Simulation summary

PBEsol+DMFT run on MoMn2Al (Fm-3m), -4.5% biaxial strain in the (001) plane, other dimensions held finished: largest lasting magnetic moment of any d shell in the paramagnetic regime = 0.764 Bohr magnetons, largest unscreened (instantaneous) d-shell local moment = 2.122 Bohr magnetons, effective mass enhancement = 1.825
PBEsol+DMFT run on Ta4Nb4MnFe (Cmmm) finished: largest lasting magnetic moment of any d shell in the paramagnetic regime = 0.471 Bohr magnetons, largest unscreened (instantaneous) d-shell local moment = 1.881 Bohr magnetons, effective mass enhancement = 1.220
PBEsol+DMFT run on MnScAlS2Se2 (P1) finished: largest lasting magnetic moment of any d shell in the paramagnetic regime = 4.790 Bohr magnetons, largest unscreened (instantaneous) d-shell local moment = 4.812 Bohr magnetons
PBEsol+DMFT run on GeRu2O6 (P-31m) finished: largest lasting magnetic moment of any d shell in the paramagnetic regime = 0.774 Bohr magnetons, largest unscreened (instantaneous) d-shell local moment = 1.728 Bohr magnetons, effective mass enhancement = 1.839
PBEsol+DMFT run on Mn2Co3Al (Cmmm), biaxially strained by +1.5% in the (100) plane finished: largest lasting magnetic moment of any d shell in the paramagnetic regime = 3.281 Bohr magnetons, largest unscreened (instantaneous) d-shell local moment = 3.499 Bohr magnetons
PBEsol+DMFT run on Zr4RuCu (Cmmm), biaxially strained by -0.5% in the (100) plane finished: largest lasting magnetic moment of any d shell in the paramagnetic regime = 0.065 Bohr magnetons, largest unscreened (instantaneous) d-shell local moment = 1.476 Bohr magnetons, effective mass enhancement = 1.027
PBEsol+DMFT run on Ba2CrNbS6 (Fm-3m) (remark: not the ground state) finished: largest lasting magnetic moment of any d shell in the paramagnetic regime = 3.021 Bohr magnetons, largest unscreened (instantaneous) d-shell local moment = 3.265 Bohr magnetons
PBEsol+DMFT run on ScHfNi (P4/nmm) finished: largest lasting magnetic moment of any d shell in the paramagnetic regime = 0.041 Bohr magnetons, largest unscreened (instantaneous) d-shell local moment = 1.046 Bohr magnetons, effective mass enhancement = 1.036